1. cobalt-nickel-boron glass (62 at.% Co, 5 at.% Ni and 33 at.% B): r2SCAN (remark: a learned potential made the glass) harmonic lattice specific heat CV at 100 K 0.216 J g⁻¹ K⁻¹, harmonic lattice specific heat CV at 150 K 0.323 J g⁻¹ K⁻¹, harmonic lattice specific heat CV at 200 K 0.394 J g⁻¹ K⁻¹, harmonic lattice specific heat CV at 250 K 0.442 J g⁻¹ K⁻¹, harmonic lattice specific heat CV at 300 K 0.475 J g⁻¹ K⁻¹, harmonic lattice specific heat CV at 400 K 0.515 J g⁻¹ K⁻¹
2. amorphous gallium-germanium-selenium (20 at.% Ga, 44 at.% Ge and 36 at.% Se): r2SCAN+rVV10 (remark: a learned potential made the glass) harmonic lattice specific heat CV at 500 K 0.329 J g⁻¹ K⁻¹, harmonic lattice specific heat CV at 600 K 0.331 J g⁻¹ K⁻¹